Computed values

ωB97M-V//PBE0-D3(BJ) run on the gas-phase reaction TiCp2HCl → TiCp2 + HCl (remark: not checked against measurements; unsure, as CCSD(T) disagrees) finished: ΔH_298K for the reaction = 172.7 kJ mol⁻¹, ΔrG (298 K, 1 bar) = 123 kJ mol⁻¹, ΔrG (500 K, 1 bar) = 91 kJ mol⁻¹, ΔrG (700 K, 1 bar) = 60 kJ mol⁻¹
PBE0-D3(BJ) run on gaseous Sn(NH2)4 finished: distance from the central Sn to the ligand N atom = 2.022 Å, partial charge on the central Sn from IAO population analysis = 1.55 e, Bader charge of the central Sn atom = 2.17 e
scalar-relativistic r²SCAN run on neutral He atom interacting with a neutral Pd atom in vacuum, lowest electronic state found, spin-unrestricted finished: expectation value of S² at a separation of 0.07 Å = 0.00, expectation value of S² at a separation of 0.1 Å = 0.00, expectation value of S² at a separation of 0.125 Å = 0.00, expectation value of S² at a separation of 0.15 Å = 0.00, expectation value of S² at a separation of 0.2 Å = 0.00, expectation value of S² at a separation of 0.25 Å = 0.00
ωB97M-V/SMD//B3LYP-D4 with no outer waters and a literature proton hydration energy run on aqueous half-reaction [Cu(C2H3N3)2(H2O)3]²⁺ + e⁻ ⇌ [Cu(C2H3N3)2]⁺ + 3 H2O, ligand, in any protonation state: 1,2,4-triazole (remark: this method missed its lab check; the method's mean absolute error on like measurements is 0.49 V) finished: E° vs SHE = 0.97 V
r²SCAN-D4/SMD//B3LYP-D4 run on the aqueous cleavage of the Si-O bond of SiF3-OSi(CH3)3 (a cluster model of a silylated oxide or low-k film) by water (helped by H3PO4), 3 further explicit waters, etchant at 1 mol/L, associative path (remark: this method missed its lab check) finished: G_rel of the 4th TS (Si–O bond-breaking step, 25 °C, separated reactants as reference) = 53.3 kJ mol⁻¹, Gibbs free energy of the product complex relative to the separated reactants at 25 °C = 22.2 kJ mol⁻¹
hybrid DFT (HSE06) run on monoclinic ZrO2, hydrogen–nitrogen complex (H_i–N_O), charge +1, spin 1/2, on the O site with 3 Zr at a mean 2.09 Å, about C1 symmetry, nucleus: Zr with 6 O at 2.10 to 2.22 Å, 1 N at 2.22 Å and 1 H at 2.38 Å, 2.22 Å from the atom with the most spin (remark: this charge is never the stable one) finished: net unpaired spin inside the atomic Voronoi polyhedron = -0.003 electrons, s-orbital spin population in the atom's PAW sphere = -0.002 electrons, integrated d spin density inside the atomic PAW sphere = -0.005 electrons
hybrid DFT (HSE06) run on O-deficient site (V_O) with added S close to the a-HfO2/a-InGa3Zn2O8 interface, 0.2 Å into the amorphous HfO2 from interface 1 (remark: one site in one model; shallow levels aren't counted; includes a wider rearrangement of the stack) finished: stable defect charge at EF − EV = 0, with EV that of a-InGa3Zn2O8 = 4 e, stable charge state with the Fermi level at the conduction band minimum of a-InGa3Zn2O8 = 0.00 e
harmonic transition-state theory on RPBE//rev-vdW-DF2 run on reaction Rh(acac)(CO)2* → Rh(CH3C(O)CHC(CH2)O)(CO)2* + H* on Si-terminated MnP-type RhSi(011) (axes b < a < c), acac: acetylacetonate finished: log10 of the forward rate constant in s⁻¹ at 200 °C = 10.7, log10 of the forward rate constant in s⁻¹ at 300 °C = 11.0, log10 of the forward rate constant in s⁻¹ at 400 °C = 11.3, base-10 logarithm of the per-site reverse rate constant in s⁻¹ at 300 °C and unit coverages = 9.6, log10 of the probability of reaction per surface impingement from the gas at 300 °C = -0.2